Compound & Space group & System & Theory & Result \\
\hline
In2Te3 & Cm & carriers: both & HSE06 with spin-orbit coupling where it matters, at 300 K & HSE06 electron DOS mass 0.50 m₀; valence-band DOS effective mass m_d* from HSE06 1.86 m₀ \\
zinc oxide (ZnO) & - & - & HSE06 with spin-orbit coupling where it matters, at 300 K & HSE06 electron DOS mass 0.25 m₀ \\
NaSbSe2 & C2/c & carriers: both & HSE06 with spin-orbit coupling where it matters, at 300 K & HSE06 electron DOS mass 1.27 m₀; valence-band DOS effective mass m_d* from HSE06 0.31 m₀ \\
tetragonal Be3P2Se2Si & P-4m2, #115 & - & HSE06 with spin-orbit coupling where it matters, at 300 K & HSE06 electron DOS mass 0.61 m₀ \\
ZnGaON & P3m1 & - & HSE06 with spin-orbit coupling where it matters, at 300 K & HSE06 electron DOS mass 0.22 m₀ \\
orthorhombic calcium titanium sulfide (Ca2TiS4) & Pbam, #55 & carriers: electrons & HSE06 with spin-orbit coupling where it matters, at 300 K & HSE06 electron DOS mass 1.94 m₀ \\
tetragonal zinc gallium tin phosphide (ZnGa2SnP4) & I-42m, #121 & - & HSE06 with spin-orbit coupling where it matters, at 300 K & HSE06 electron DOS mass 0.99 m₀ \\
orthorhombic GeOsS & P212121, #19 & carriers: electrons & HSE06 with spin-orbit coupling where it matters, at 300 K & HSE06 electron DOS mass 1.62 m₀ \\
cubic Ag3Ge3P6Sn2 & I-43m, #217 & carriers: electrons & HSE06 with spin-orbit coupling where it matters, at 300 K & HSE06 electron DOS mass 0.77 m₀ \\
orthorhombic AsCdIn3Se4 & C2221, #20 & - & HSE06 with spin-orbit coupling where it matters, at 300 K & HSE06 electron DOS mass 0.12 m₀ \\
hexagonal PSi & P-62c, #190 & carriers: electrons & HSE06 with spin-orbit coupling where it matters, at 300 K & HSE06 electron DOS mass 3.07 m₀ \\
hexagonal zinc indium oxide (Zn4In2O7) & P63/mmc, #194 & - & HSE06 with spin-orbit coupling where it matters, at 300 K & HSE06 electron DOS mass 0.27 m₀ \\
rhombohedral AlGeSi2Te & R-3m, #166 & - & HSE06 with spin-orbit coupling where it matters, at 300 K & HSE06 electron DOS mass 1.74 m₀ \\
tetragonal GaGe2P & I-42d, #122 & carriers: electrons & HSE06 with spin-orbit coupling where it matters, at 300 K & HSE06 electron DOS mass 0.50 m₀ \\
CaGa2N2 & P63/mmc & carriers: electrons & HSE06 with spin-orbit coupling where it matters, at 300 K & HSE06 electron DOS mass 0.21 m₀ \\
rhombohedral barium indium selenide (BaIn2Se2) & R-3m, #166 & carriers: both & HSE06 with spin-orbit coupling where it matters, at 300 K & HSE06 electron DOS mass 1.65 m₀; valence-band DOS effective mass m_d* from HSE06 0.34 m₀ \\
GeSiAs2 & Cm & carriers: electrons & HSE06 with spin-orbit coupling where it matters, at 300 K & HSE06 electron DOS mass 0.82 m₀ \\
orthorhombic indium selenide (In2Se3) & Cmc21, #36 & carriers: electrons & HSE06 with spin-orbit coupling where it matters, at 300 K & HSE06 electron DOS mass 0.29 m₀ \\
monoclinic cadmium gallium fluoride (Cd2GaF7) & P21/c, #14 & - & HSE06 with spin-orbit coupling where it matters, at 300 K & HSE06 electron DOS mass 0.43 m₀ \\
orthorhombic zinc tin oxide (ZnSnO2) & Pca21, #29 & carriers: electrons & HSE06 with spin-orbit coupling where it matters, at 300 K & HSE06 electron DOS mass 1.49 m₀ \\
rhombohedral Ga4N4OZn & R3m, #160 & - & HSE06 with spin-orbit coupling where it matters, at 300 K & HSE06 electron DOS mass 0.21 m₀ \\
ZnAlAsSe & R3m & - & HSE06 with spin-orbit coupling where it matters, at 300 K & HSE06 electron DOS mass 0.15 m₀ \\
rhombohedral ordered CdTe0.8S0.2 & R3m, #160 & carriers: both & HSE06 with spin-orbit coupling where it matters, at 300 K & HSE06 electron DOS mass 0.13 m₀; valence-band DOS effective mass m_d* from HSE06 0.50 m₀ \\
trigonal yttrium indium nitride (YIn11N12) & P3m1, #156 & - & HSE06 with spin-orbit coupling where it matters, at 300 K & HSE06 electron DOS mass 0.09 m₀ \\
hexagonal ordered GaSe0.5S0.5 & P63mc, #186 & - & HSE06 with spin-orbit coupling where it matters, at 300 K & HSE06 electron DOS mass 1.41 m₀ \\
Mg4Se3S & R3m & - & HSE06 with spin-orbit coupling where it matters, at 300 K & HSE06 electron DOS mass 1.55 m₀ \\
hexagonal ordered Ga0.5Al0.5SiAs & P63mc, #186 & - & HSE06 with spin-orbit coupling where it matters, at 300 K & HSE06 electron DOS mass 2.15 m₀ \\
MgGaAsS & R3m & - & HSE06 with spin-orbit coupling where it matters, at 300 K & HSE06 electron DOS mass 0.12 m₀ \\
orthorhombic ordered Sb2Te0.5S2.5 & Pmn21, #31 & carriers: electrons & HSE06 with spin-orbit coupling where it matters, at 300 K & HSE06 electron DOS mass 1.23 m₀ \\
BePt2S3 & I-4m2 & carriers: both & HSE06 with spin-orbit coupling where it matters, at 300 K & HSE06 electron DOS mass 0.70 m₀; valence-band DOS effective mass m_d* from HSE06 2.03 m₀ \\
rhombohedral AlSiTe & R-3m, #166 & - & HSE06 with spin-orbit coupling where it matters, at 300 K & HSE06 electron DOS mass 2.07 m₀ \\
RbNaNb2Se4 & P63/mmc & carriers: electrons & HSE06 with spin-orbit coupling where it matters, at 300 K & HSE06 electron DOS mass 3.29 m₀ \\